Calculations on In₂MoKF₆ (space group Fm3̄m) with HSE06@PBE yield a net spin moment of 0.30 μ_B/atom.
Calculations on V₃MoO₈ (space group C2/m) with HSE06 hybrid DFT yield a net spin moment of 0.42 μ_B/atom.